Simulation summary

r²SCAN+rVV10 predicts that KIrSe2 (potassium iridium selenide) (space group R-3m) has a net moment of 0.0 μB per atom.
DFT-r2SCAN predicts that TiP-type hafnium monophosphide has a net moment of 0.0 μB per atom.
r²SCANh predicts that LaAgTi2O6 (lanthanum silver titanium oxide) (space group R3) has a net moment of 0.0 μB per atom.
r²SCAN+rVV10 predicts that RbTlS2 (space group R-3m) has a net moment of 0.0 μB per atom.